formula	system	functional	unpaired spin population on bromine from Hirshfeld analysis	unpaired spin population on iodine from Hirshfeld analysis
gaseous SiFBrI	name: bromofluoroiodosilyl radical	ωB97X-D3(BJ)	0.13	0.18